Computed values

- La4MgAgPb2 [P4/mmm, tetragonal], 3/3 SL: HSE06 volume 30.8 Å³ per atom
- B2AsP [Pmc21, orthorhombic]: MS2 calculated band gap 1.22 eV
- rhombohedral perovskite BiAlO3: MACE-MPA-0 (machine-learned potential) formation energy -2.23 eV per atom
- Ba3STe2 [P-3m1, trigonal]: HSE06 calculated band gap 2.33 eV
- cubic perovskite YAlO3 [Pm-3m]: TASK hole mass (harmonic mean over directions) 0.771 m_e, median energy of the optical transitions 10.66 eV
- Ir2Si [Pnma, orthorhombic]: PET-OMat-S (machine-learned potential) volume 13.8 Å³ per atom
- PbFCl-type BaFI: GLLB-SC (remark: doubtful) hole mass (harmonic mean over directions) 1.099 m_e
- ZnHgAs2P2 [R3m, rhombohedral], 2/2 SL: SCAN+rVV10 (remark: doubtful: it includes the strain energy of another functional's geometry) formation energy 0.18 eV per atom
- Pt5Cd [Cmmm, orthorhombic]: SevenNet-0 (machine-learned potential) volume 16.5 Å³ per atom
- VCrB2 [C2/m, monoclinic], 2/2 SL: RPA@r2SCAN formation energy -0.67 eV per atom
- Fe6AlCd [Pm-3], 1 + 1 superlattice: LDA density of states within about 0.4 eV of the Fermi level 0.835 states/eV per atom, spin polarisation near the Fermi level -6.10 %, largest spin moment on one atom 2.134 μB
- ordered YSn0.5Ge0.5 [Amm2, orthorhombic], 1/1 SL: r2SCAN+D3(BJ) density of states within about 0.4 eV of the Fermi level 0.484 states/eV per atom